First-principles data

We ran r2SCAN meta-GGA on Ba3Sc2ZrS5O4 in P1 (remark: doubtful: the cell and its end members may not have kept one structure) and found that its mixing energy relative to Ba3Sc2ZrO9 and Ba3Sc2ZrS9 in the P-3m1 structure is -120.4 meV atom⁻¹.
We ran MACE-MPA-0 (machine-learned potential) on monoclinic Ba3 O2 S7 Sc2 Zr1 in C2/m, #12 (remark: doubtful: the cell and its end members may not have kept one structure) and found that its mixing energy relative to Ba3Sc2ZrO9 and Ba3Sc2ZrS9 in the P-3m1 structure is -74.22 meV atom⁻¹.